Relaxed structures from a DFT study of interstitial H near the interface of Al2O3 on In0.5Ga0.5As(110)

They can include metastable forms and reference structures, such as a clean host or a free molecule. Learned potentials proposed many of the starting structures, and made any amorphous part.

A periodic cell (Al60As54Ga30H5In24O90, charge -1), relaxed in r2SCAN:
263
Lattice="11.849 0 0 0 12.4576 0 0.4713 -0.3127 30.4117" pbc="T T T"
As 1.692 4.151 0.139
As 1.787 0.056 0.249
As 7.319 8.24 0.198
As 1.646 8.265 0.178
As 7.789 4.149 0.42
H 10.69 11.814 0.353
Ga 3.107 6.223 0.496
Ga 9.07 1.932 0.589
Ga 8.861 6.441 0.649
Ga 8.95 9.984 0.716
Ga 2.784 10.329 0.784
As 7.747 12.271 0.814
Ga 2.876 2.165 0.867
H 8.599 12.276 2.065
In 0.062 12.299 2.244
In 0.228 4.097 2.336
In 0.281 8.196 2.428
In 6.132 4.181 2.503
As 10.44 6.173 2.53
In 6.047 8.21 2.476
As 10.473 2.016 2.593
As 4.431 6.163 2.599
As 4.41 10.268 2.617
As 4.5 2.126 2.674
As 10.421 10.171 2.683
In 5.877 12.393 2.667
As 1.663 12.391 4.498
Ga 9.025 1.99 4.628
As 1.692 4.099 4.568
As 7.691 4.089 4.615
Ga 9.053 6.172 4.618
As 1.75 8.211 4.613
As 7.632 8.216 4.594
Ga 3.036 2.012 4.688
Ga 3.118 6.139 4.664
Ga 3.039 10.336 4.673
Ga 9 10.28 4.685
As 7.618 12.377 4.668
In 0.149 -0.066 6.63
As 4.439 2.008 6.744
As 10.375 1.992 6.714
In 0.114 4.076 6.658
In 6.071 4.069 6.692
As 4.461 6.135 6.732
As 10.377 6.158 6.715
In 0.12 8.233 6.66
In 6.047 8.219 6.681
As 4.457 10.311 6.703
As 10.383 10.32 6.727
In 6.051 -0.062 6.761
As 1.713 -0.07 8.753
As 7.651 -0.065 8.835
Ga 3.071 2.014 8.811
Ga 9.025 2.003 8.797
As 1.696 4.08 8.771
As 7.654 4.072 8.796
Ga 3.071 6.151 8.768
Ga 9.015 6.156 8.79
As 1.712 8.234 8.753
As 7.656 8.234 8.767
Ga 3.084 10.311 8.75
Ga 9.019 10.318 8.779
In 11.979 -0.066 10.845
As 4.46 6.145 10.813
In 6.057 8.217 10.841
In 11.978 8.238 10.845
As 4.479 10.305 10.787
As 10.364 10.314 10.845
In 6.039 -0.05 10.904
As 4.433 2.009 10.899
As 10.367 2.007 10.892
In 6.055 4.069 10.879
In 11.98 4.071 10.88
As 10.378 6.151 10.88
Ga 8.919 10.339 12.849
As 1.762 -0.102 12.915
Ga 3.116 6.154 12.867
Ga 8.997 6.153 12.948
As 1.76 8.238 12.899
Ga 3.162 10.305 12.853
As 7.587 -0.029 13.014
Ga 3.115 1.991 13.009
Ga 8.986 2.012 12.968
As 1.763 4.076 12.951
As 7.607 4.091 13.005
As 7.617 8.215 12.951
In 11.864 -0.125 14.861
In 11.942 8.305 14.928
As 10.27 10.28 14.858
As 4.567 10.376 14.878
As 10.457 2.031 14.98
In 12.045 4.086 15.043
As 4.385 6.151 14.979
As 10.428 6.154 14.99
In 6.007 8.205 15.04
In 6.012 4.072 15.124
As 4.455 1.987 15.154
In 6.232 -0.022 15.307
Ga 2.621 6.45 16.687
Ga 3.007 10.296 16.739
As 1.611 -0.094 16.931
Ga 8.926 10.265 16.922
Ga 2.808 2.027 17.02
As 7.927 3.828 16.987
Ga 9.02 6.022 17.007
As 1.367 8.467 17.141
As 7.574 8.063 17.173
Ga 9.601 1.761 17.309
As 1.509 4.256 17.324
As 7.81 -0.026 17.439
H 3.959 10.39 17.996
H 7.164 3.973 18.289
O 3.596 6.64 18.326
O 10.335 9.986 18.286
O 10.821 2.815 18.45
O 9.983 5.542 18.848
O 3.407 1.447 18.904
O 10.474 0.483 19.027
O 4.994 4.06 19.148
Al 11.347 4.432 19.09
Al 10.987 11.341 19.204
Al 2.109 0.139 19.296
Al 3.805 5.284 19.403
Al 3.869 7.85 19.576
Al 7.044 8.444 19.621
O 5.169 9.03 19.588
Al 9.745 9.103 19.727
O 8.052 9.873 19.688
O 0.794 11.176 19.741
O 8.768 7.66 19.873
Al 11.17 1.819 19.964
Al 4.027 2.679 20.002
O 6.263 11.559 20.084
O 2.789 4.085 20.237
Al 9.004 6.023 20.242
O 1.109 1.357 20.279
O 2.303 8.368 20.346
O 3.201 11.28 20.257
O 5.931 2.292 20.439
Al 6.25 4.009 20.413
O 0.722 5.696 20.411
Al 4.854 10.609 20.357
O 7.353 5.385 20.53
O 4.529 6.502 20.523
Al 1.889 10.108 20.555
O 10.942 3.601 20.735
O 11.292 8.539 20.665
Al 6.301 0.664 20.79
O 10.075 10.744 20.763
Al 8.097 11.195 20.774
Al 0.795 7.391 20.89
O 8.039 0.524 21.106
O 6.704 7.949 21.396
Al 1.675 4.614 21.505
Al 5.939 6.326 21.615
O 10.661 1.187 21.684
O 3.544 2.139 21.683
Al 1.855 1.776 21.813
O 5.461 4.51 21.933
O 9.835 5.928 21.853
Al 11.184 9.956 21.981
O 5.213 0.39 22.095
O 4.965 10.173 22.125
Al 9.002 1.408 22.229
Al 10.206 4.195 22.239
O 1.194 9.963 22.17
O 7.757 10.482 22.402
O 1.144 3.201 22.528
O 8.725 3.146 22.589
Al 6.455 9.253 22.559
O 2.639 5.442 22.724
O 0.579 7.078 22.698
O 1.404 0.493 22.974
Al 4.801 1.953 23.018
Al 10.635 7.157 22.976
Al 11.455 0.42 23.065
O 5.196 6.613 23.178
O 10.418 8.881 23.172
O 11.032 11.238 23.301
Al 4.739 11.592 23.273
Al 4.343 5.033 23.368
O 8.927 0.43 23.701
O 11.127 4.377 23.716
Al 1.959 9.665 23.749
O 2.898 8.187 23.835
O 6.439 1.949 23.882
Al 1.972 6.626 23.913
Al 7.956 11.373 23.972
Al 7.557 3.306 24.093
O 4.261 3.409 24.052
O 4.064 0.73 24.186
O 6.14 8.751 24.195
O 3.195 10.898 24.176
O 6.253 11.68 24.197
Al 0.463 2.99 24.31
O 11.161 1.567 24.361
Al 4.536 7.666 24.423
Al 2.315 0.544 24.522
O 6.864 4.753 24.641
O 10.114 6.7 24.579
Al 10.715 10.033 24.61
O 3.612 6.032 24.921
O 0.69 9.66 24.932
O 2.051 2.227 24.974
O 8.858 10.262 24.976
Al 9.47 1.277 25.219
Al 11.236 5.344 25.247
Al 6.015 0.643 25.305
O 8.781 2.924 25.32
O 0.908 6.404 25.375
Al 3.692 2.771 25.59
O 12.095 3.852 25.857
Al 6.567 8.548 25.918
O 7.741 0.437 25.97
O 7.508 7.022 26.038
Al 3.31 11.058 26.036
O 1.986 -0.222 26.072
Al 9.26 7.045 26.1
O 4.826 8.208 26.142
O 5.054 1.824 26.339
Al 6.829 5.332 26.274
O 4.941 11.479 26.315
O 10.781 10.37 26.356
O 2.999 3.988 26.739
Al 3.776 5.616 26.655
O 10.199 5.679 26.726
O 10.055 1.448 26.848
Al 0.625 9.997 26.826
Al 9.032 10.152 26.845
O 2.508 9.732 26.872
O 7.155 9.848 26.954
Al 8.949 3.065 27.126
O 5.367 5.463 27.097
Al 1.178 6.837 27.126
O 9.45 8.374 27.216
Al 1.328 3.678 27.261
O 2.896 6.977 27.427
O 7.716 4.338 27.461
Al 3.734 8.584 27.539
O 12.133 8.277 27.573
Al 5.773 10.755 27.713
Al 7.972 0.34 27.76
O 0.941 1.99 27.818
Al 1.731 0.309 27.91
O 0.739 5.287 27.936
Al 4.98 1.227 28.086
O 0.458 11.465 28.076
O 9.129 11.491 28.077
O 3.408 0.564 28.153
Al 11.069 1.905 28.178
O 7.991 2.02 28.235
O 6.299 -0.1 28.305
O 10.371 3.541 28.251
Al 10.844 5.215 28.31
O 4.741 9.607 28.498
Al 10.624 8.191 28.572
Al 6.925 3.351 28.842
O 5.401 2.597 29.042
Al 10.772 11.5 29.172
O 10.469 6.569 29.334
O 10.593 0.936 29.498
O 10.468 9.658 29.469
H 4.664 5.92 29.773

A periodic cell (Al60As54Ga30H5In24O90, net moment 1 μB), relaxed in r2SCAN:
263
Lattice="11.849 0 0 0 12.4576 0 0.4713 -0.3127 30.4117" pbc="T T T"
As 7.324 8.43 0.142
As 1.621 4.175 0.187
As 1.617 0.132 0.307
As 7.607 4.39 0.445
Ga 3.183 6.071 0.517
Ga 9.119 2.348 0.639
Ga 8.801 6.578 0.621
As 1.884 8.338 0.592
As 7.831 0.065 0.715
Ga 8.888 10.209 0.655
Ga 2.811 2.195 0.909
Ga 2.815 10.597 0.927
H 8.729 0.165 1.931
In 0.217 4.234 2.43
In 6.061 8.328 2.442
In 0.121 0.069 2.495
As 10.365 6.278 2.527
In 5.992 0.054 2.604
In 6.056 4.294 2.564
As 4.4 6.305 2.643
In 0.126 8.334 2.603
As 10.399 10.403 2.596
As 4.487 2.184 2.662
As 10.448 2.192 2.723
As 4.457 10.414 2.68
As 1.697 0.057 4.626
As 1.705 4.224 4.617
As 7.65 4.203 4.647
Ga 9.011 6.281 4.638
As 7.626 8.348 4.575
Ga 8.988 10.429 4.649
As 7.624 0.058 4.675
Ga 3.067 2.143 4.712
Ga 9.021 2.129 4.732
Ga 3.086 6.276 4.712
As 1.718 8.347 4.676
Ga 3.051 10.443 4.727
In 0.111 0.041 6.714
In 0.109 4.185 6.702
In 6.054 4.186 6.737
As 10.358 6.258 6.719
In 6.057 8.331 6.688
In 11.939 8.343 6.728
As 4.459 10.412 6.74
As 10.354 10.425 6.709
In 6.047 0.043 6.766
As 4.44 2.116 6.77
As 10.365 2.111 6.796
As 4.455 6.26 6.751
As 1.708 0.018 8.792
As 7.637 0.028 8.845
Ga 3.061 2.105 8.836
As 1.696 4.176 8.796
As 7.641 4.166 8.828
Ga 3.062 6.25 8.792
Ga 9.007 6.242 8.808
As 1.698 8.326 8.791
As 7.653 8.322 8.772
Ga 3.071 10.398 8.783
Ga 8.999 10.412 8.78
Ga 9.009 2.097 8.859
As 4.451 6.222 10.825
In 6.05 8.288 10.848
As 4.474 10.375 10.8
As 10.351 10.39 10.841
In 6.028 0.02 10.918
In 11.965 0.006 10.876
As 4.428 2.081 10.912
As 10.36 2.082 10.928
In 6.041 4.147 10.909
In 11.971 4.145 10.901
As 10.371 6.223 10.89
In 11.96 8.315 10.882
Ga 8.906 10.394 12.849
As 1.755 -0.049 12.929
Ga 3.102 6.213 12.875
As 1.75 8.297 12.921
As 7.611 8.268 12.949
Ga 3.152 10.36 12.863
As 7.58 0.027 13.021
Ga 3.107 2.042 13.019
Ga 8.971 2.07 12.987
As 1.761 4.13 12.956
As 7.599 4.15 13.024
Ga 8.992 6.21 12.96
In 11.843 -0.093 14.861
As 10.256 10.313 14.856
As 4.574 10.415 14.868
As 10.45 2.069 14.976
In 12.038 4.12 15.04
As 4.37 6.188 14.979
As 10.437 6.197 14.992
In 5.996 8.237 15.032
In 11.944 8.356 14.959
In 5.989 4.109 15.132
As 4.446 2.017 15.156
In 6.228 0.015 15.316
Ga 2.606 6.465 16.686
Ga 3.033 10.339 16.737
As 1.596 -0.084 16.915
Ga 8.912 10.274 16.923
Ga 2.792 2.03 17.014
As 7.915 3.847 16.977
Ga 9.021 6.031 16.994
As 7.571 8.068 17.149
As 1.397 8.508 17.16
Ga 9.58 1.785 17.287
As 1.498 4.262 17.318
As 7.808 -0.005 17.445
H 4.01 10.489 17.976
H 7.175 4.001 18.29
O 3.587 6.613 18.319
O 10.327 9.966 18.274
O 10.815 2.79 18.438
O 9.979 5.52 18.838
O 3.398 1.42 18.884
O 10.457 0.454 19.039
O 4.978 4.029 19.117
Al 11.341 4.409 19.075
Al 10.98 11.317 19.197
Al 2.1 0.112 19.276
Al 3.785 5.246 19.383
Al 3.861 7.81 19.576
Al 7.037 8.41 19.592
O 5.157 8.992 19.555
Al 9.739 9.068 19.707
O 8.049 9.838 19.669
O 0.789 11.149 19.719
O 8.759 7.626 19.853
Al 11.162 1.791 19.953
Al 4.025 2.645 19.98
O 6.269 11.525 20.047
O 2.776 4.043 20.22
Al 8.998 5.993 20.232
O 3.194 11.25 20.242
O 1.102 1.332 20.258
O 2.296 8.33 20.347
Al 4.851 10.581 20.302
O 5.936 2.256 20.384
Al 6.246 3.972 20.368
O 0.709 5.664 20.398
O 7.346 5.349 20.518
O 4.516 6.456 20.514
Al 1.881 10.075 20.526
Al 6.316 0.635 20.738
O 10.934 3.572 20.722
O 11.279 8.5 20.655
Al 8.101 11.162 20.75
O 10.07 10.707 20.755
Al 0.785 7.357 20.883
O 8.044 0.485 21.101
O 6.69 7.904 21.364
Al 1.658 4.572 21.48
Al 5.94 6.273 21.585
O 10.665 1.161 21.687
O 3.549 2.102 21.664
Al 1.856 1.745 21.784
O 5.446 4.447 21.895
O 9.82 5.895 21.852
Al 11.171 9.912 21.968
O 5.247 0.37 22.06
O 1.179 9.926 22.142
O 4.977 10.145 22.075
Al 9.005 1.369 22.227
Al 10.197 4.16 22.226
O 7.763 10.437 22.377
O 1.136 3.16 22.51
Al 6.453 9.215 22.517
O 8.731 3.104 22.594
O 2.627 5.393 22.701
O 0.567 7.037 22.695
O 1.408 0.459 22.946
Al 4.823 1.923 22.987
Al 10.624 7.113 22.98
Al 11.46 0.383 23.057
O 5.203 6.537 23.157
O 10.413 8.839 23.172
Al 4.759 11.561 23.217
Al 4.328 4.972 23.321
O 11.035 11.2 23.299
O 8.934 0.397 23.708
O 11.123 4.34 23.701
Al 1.967 9.613 23.697
O 2.893 8.128 23.799
O 6.447 1.914 23.884
Al 1.962 6.57 23.894
Al 7.959 11.341 23.928
O 4.271 3.366 24.037
O 4.085 0.684 24.141
Al 7.585 3.254 24.104
O 6.131 8.695 24.149
O 3.214 10.837 24.106
O 6.261 11.641 24.171
Al 0.458 2.95 24.286
O 11.175 1.513 24.374
Al 4.527 7.596 24.371
Al 2.342 0.533 24.467
O 6.891 4.702 24.638
O 10.115 6.657 24.595
Al 10.718 9.996 24.599
O 2.057 2.203 24.946
O 3.593 5.978 24.901
O 0.683 9.603 24.887
O 8.876 10.237 24.943
Al 9.486 1.238 25.238
Al 11.223 5.287 25.241
Al 6.003 0.609 25.277
O 8.815 2.887 25.34
O 0.902 6.349 25.367
Al 3.689 2.746 25.574
O 12.08 3.803 25.837
Al 6.559 8.455 25.858
Al 3.336 10.992 25.942
O 2.063 -0.242 26.007
O 7.716 0.437 25.969
O 7.516 6.955 26.038
Al 9.263 6.971 26.122
O 4.844 8.078 26.093
O 5.01 1.761 26.333
Al 6.836 5.26 26.27
O 4.945 11.432 26.279
O 10.79 10.278 26.397
Al 3.778 5.56 26.633
O 2.979 3.945 26.731
O 10.208 5.616 26.749
O 2.563 9.612 26.723
Al 0.702 9.847 26.73
Al 8.958 10.052 26.76
O 10.055 1.386 26.894
O 7.123 9.763 26.887
O 5.365 5.37 27.087
Al 1.184 6.743 27.109
Al 8.982 3.006 27.158
Al 1.302 3.606 27.229
O 9.441 8.32 27.231
O 2.898 6.913 27.448
O 7.736 4.282 27.463
Al 3.77 8.504 27.451
O 12.167 8.199 27.589
Al 7.942 0.313 27.747
Al 5.763 10.696 27.669
Al 1.754 0.256 27.804
O 0.944 1.927 27.795
O 0.74 5.218 27.943
O 0.657 11.259 27.916
O 9.062 11.399 27.936
Al 4.957 1.165 28.081
O 3.4 0.469 28.217
O 6.285 -0.164 28.288
Al 11.077 1.774 28.291
O 8.009 1.979 28.286
O 10.407 3.463 28.296
Al 10.848 5.161 28.344
O 4.731 9.534 28.436
Al 10.631 8.199 28.575
Al 10.805 11.336 28.594
Al 6.912 3.318 28.836
O 5.396 2.541 29.024
O 10.944 0.436 29.337
O 10.492 6.572 29.335
O 10.59 9.742 29.438
H 4.659 5.943 29.75
H 1.458 8.217 29.801

A periodic cell (Al60As54Ga30H5In24O90, net moment 1 μB), relaxed in r2SCAN:
263
Lattice="11.849 0 0 0 12.4576 0 0.4713 -0.3127 30.4117" pbc="T T T"
As 1.641 4.152 0.071
As 1.627 8.178 0.176
As 7.355 8.262 0.187
As 7.798 4.143 0.443
Ga 3.098 6.161 0.449
Ga 3.185 2.279 0.478
Ga 9.063 1.909 0.671
Ga 8.892 6.458 0.682
Ga 8.928 10.037 0.727
As 1.97 12.391 0.719
As 7.723 12.284 0.798
Ga 2.809 10.106 0.924
H 8.531 12.29 2.081
In 0.29 4.099 2.313
In 0.271 8.184 2.446
In 6.09 8.162 2.499
As 10.512 2.026 2.627
As 4.444 2.118 2.631
In 6.13 4.129 2.552
As 4.438 6.134 2.563
As 10.452 6.153 2.557
As 10.435 10.205 2.646
In 0.148 12.319 2.624
As 4.469 10.22 2.686
In 5.848 12.419 2.712
As 1.708 4.104 4.565
As 7.699 4.096 4.647
Ga 3.139 6.138 4.65
As 1.75 8.203 4.624
As 7.653 8.207 4.614
Ga 9.027 2.003 4.661
Ga 3.102 2.056 4.714
Ga 9.073 6.169 4.652
Ga 3.084 10.285 4.737
Ga 8.995 10.287 4.671
As 1.765 12.39 4.688
As 7.622 12.386 4.674
In 0.142 -0.068 6.741
As 10.388 2.001 6.732
In 0.138 4.08 6.669
In 6.084 4.079 6.732
As 4.466 6.139 6.727
As 10.395 6.154 6.739
In 0.13 8.232 6.686
In 6.066 8.21 6.709
As 10.384 10.316 6.715
In 6.063 -0.052 6.787
As 4.461 2.02 6.79
As 4.488 10.306 6.753
As 1.735 -0.064 8.817
As 7.667 -0.06 8.848
Ga 9.032 2.013 8.819
As 1.708 4.084 8.782
As 7.669 4.084 8.824
Ga 3.078 6.156 8.773
Ga 9.035 6.16 8.82
As 1.721 8.241 8.77
As 7.672 8.232 8.785
Ga 3.094 10.312 8.788
Ga 9.025 10.318 8.783
Ga 3.09 2.024 8.854
As 4.464 6.153 10.815
As 4.494 10.312 10.809
As 10.37 10.32 10.847
In 11.98 -0.06 10.889
In 6.048 -0.041 10.919
As 4.447 2.02 10.932
As 10.376 2.017 10.905
In 6.063 4.082 10.905
In 11.99 4.078 10.892
As 10.393 6.159 10.903
In 6.064 8.22 10.855
In 11.984 8.248 10.865
Ga 8.918 10.346 12.849
As 1.769 -0.093 12.943
Ga 3.117 6.164 12.869
As 1.767 8.251 12.914
Ga 3.166 10.315 12.869
As 7.598 -0.017 13.022
Ga 3.122 1.998 13.033
Ga 8.987 2.028 12.975
As 1.772 4.083 12.958
As 7.615 4.108 13.026
Ga 9.008 6.166 12.968
As 7.622 8.222 12.958
In 11.853 -0.117 14.869
In 11.953 8.328 14.947
As 10.267 10.287 14.858
As 4.581 10.389 14.88
As 10.461 2.047 14.978
In 12.049 4.099 15.044
As 4.381 6.162 14.981
As 10.442 6.171 15.006
In 6.005 8.212 15.039
In 6.005 4.086 15.135
As 4.458 1.997 15.17
In 6.236 -0.007 15.312
Ga 2.615 6.468 16.685
Ga 3.033 10.332 16.745
As 1.608 -0.08 16.925
Ga 8.918 10.272 16.917
Ga 2.802 2.039 17.021
As 7.922 3.841 16.991
Ga 9.022 6.031 17.01
As 7.574 8.066 17.165
As 1.392 8.504 17.155
Ga 9.586 1.783 17.293
As 1.504 4.27 17.327
As 7.814 -0.012 17.441
H 3.999 10.476 17.994
H 7.18 3.976 18.308
O 3.588 6.64 18.324
O 10.328 9.987 18.279
O 10.807 2.823 18.448
O 3.401 1.444 18.902
O 9.974 5.547 18.854
O 10.46 0.486 19.03
O 4.971 4.063 19.13
Al 11.338 4.437 19.083
Al 10.976 11.345 19.193
Al 2.097 0.142 19.284
Al 3.776 5.278 19.393
Al 3.855 7.841 19.578
Al 7.035 8.433 19.603
O 5.158 9.016 19.565
Al 9.733 9.1 19.713
O 8.04 9.865 19.676
O 0.781 11.183 19.733
O 8.759 7.657 19.875
Al 11.157 1.824 19.953
Al 4.021 2.679 19.988
O 6.261 11.559 20.051
O 2.768 4.076 20.237
Al 8.996 6.024 20.249
O 1.097 1.37 20.258
Al 4.847 10.607 20.301
O 3.191 11.28 20.251
O 5.933 2.296 20.401
Al 6.239 4.012 20.38
O 0.706 5.704 20.408
O 2.292 8.365 20.353
O 7.341 5.385 20.532
O 4.507 6.489 20.526
Al 1.876 10.108 20.533
Al 6.311 0.67 20.736
O 10.936 3.608 20.736
O 11.275 8.54 20.662
O 10.059 10.745 20.754
Al 8.093 11.194 20.752
Al 0.779 7.396 20.892
O 8.04 0.52 21.1
O 6.688 7.937 21.38
Al 1.649 4.615 21.492
Al 5.931 6.312 21.6
O 10.657 1.195 21.685
O 3.544 2.139 21.674
Al 1.849 1.795 21.781
O 5.441 4.487 21.912
O 9.818 5.93 21.872
Al 11.164 9.954 21.966
O 5.252 0.411 22.067
O 1.171 9.964 22.148
O 4.974 10.178 22.079
Al 8.998 1.403 22.228
Al 10.201 4.197 22.242
O 7.751 10.479 22.385
O 1.13 3.202 22.527
Al 6.448 9.248 22.531
O 8.732 3.138 22.606
O 2.612 5.438 22.715
O 0.557 7.081 22.706
O 1.407 0.498 22.934
Al 4.822 1.969 22.989
Al 10.616 7.157 22.996
Al 11.461 0.425 23.051
O 5.191 6.585 23.171
O 10.407 8.885 23.176
Al 4.757 11.595 23.211
Al 4.312 5.022 23.331
O 11.025 11.246 23.293
O 8.921 0.436 23.714
O 11.116 4.382 23.729
Al 1.948 9.654 23.704
O 2.878 8.175 23.815
O 6.436 1.962 23.9
Al 1.949 6.617 23.911
Al 7.942 11.38 23.938
O 4.263 3.412 24.045
O 4.086 0.717 24.138
Al 7.584 3.296 24.11
O 3.209 10.87 24.109
O 6.125 8.735 24.167
O 6.242 11.672 24.188
Al 0.457 2.998 24.31
Al 2.346 0.572 24.441
O 11.176 1.554 24.372
Al 4.515 7.648 24.392
O 10.113 6.718 24.618
Al 10.706 10.046 24.595
O 6.921 4.755 24.651
O 3.582 6.027 24.907
O 0.681 9.673 24.907
O 2.053 2.23 24.956
O 8.855 10.275 24.953
Al 9.496 1.275 25.23
Al 5.973 0.652 25.275
O 8.811 2.915 25.349
Al 11.219 5.34 25.266
O 0.889 6.411 25.385
Al 3.672 2.804 25.582
O 12.09 3.852 25.867
Al 6.538 8.52 25.888
Al 3.318 11.012 25.936
O 2.022 -0.225 25.968
O 7.688 0.468 25.968
O 7.509 7.024 26.066
Al 9.259 7.043 26.147
O 4.802 8.192 26.112
O 4.965 1.786 26.339
Al 6.84 5.321 26.28
O 4.91 11.479 26.308
O 10.769 10.365 26.374
Al 3.765 5.62 26.639
O 2.974 4 26.742
O 10.171 5.654 26.758
O 2.511 9.718 26.815
Al 0.647 9.956 26.762
Al 8.967 10.117 26.778
O 10.075 1.414 26.883
O 7.119 9.833 26.913
O 5.36 5.451 27.066
Al 1.165 6.84 27.13
Al 8.968 3.055 27.152
Al 1.306 3.702 27.288
O 9.446 8.392 27.266
O 2.883 6.974 27.425
O 7.718 4.317 27.479
Al 3.725 8.57 27.512
O 12.138 8.3 27.578
Al 7.882 0.349 27.732
Al 1.722 0.359 27.669
Al 5.738 10.736 27.691
O 0.918 1.985 27.785
O 0.712 5.308 27.941
O 0.511 11.491 27.969
O 9.048 11.48 27.977
Al 4.899 1.196 28.087
O 3.316 0.531 28.238
Al 11.068 1.865 28.247
O 6.242 -0.114 28.305
O 8.021 1.998 28.273
O 10.39 3.515 28.309
Al 10.83 5.225 28.352
O 4.731 9.576 28.479
Al 10.649 8.268 28.615
Al 10.704 11.493 28.763
Al 6.936 3.334 28.851
O 5.391 2.6 28.976
O 10.495 6.627 29.345
O 10.72 0.703 29.504
O 10.579 9.831 29.475
H 4.671 5.891 29.742
H 1.484 11.888 29.982
